{"compound": "TlFeCrF6", "space_group": "Cc", "method": "r2SCAN+U", "electron DOS mass mde [mₑ]": 7.8, "CB effective density of states at 300 K [per cm³]": 5.5e+20, "energy separation to the next conduction band of the same spin [eV]": 0.00, "ΔE from CBM to opposite-spin CBM [eV]": 0.77, "DOS effective mass m*_DOS (holes) [mₑ]": 35, "effective valence band density of states (300 K) [per cm³]": 5.2e+21}
{"compound": "ScZr3Ru4", "space_group": "R-3m", "method": "r2SCAN", "average QTAIM charge of Sc [e]": 1.54, "average QTAIM charge of Zr [e]": 1.55, "average QTAIM charge of Ru [e]": -1.55}
{"compound": "Hg3NbF6", "space_group": "P-31m", "method": "r2SCAN+rVV10", "D(EF) [per eV per atom]": 0.082}
{"compound": "BaAg3Zn2", "space_group": "Cmcm", "method": "r2SCAN", "optical dielectric constant (real part, 633 nm)": -13, "imaginary part of the dielectric function at 633 nm": 14}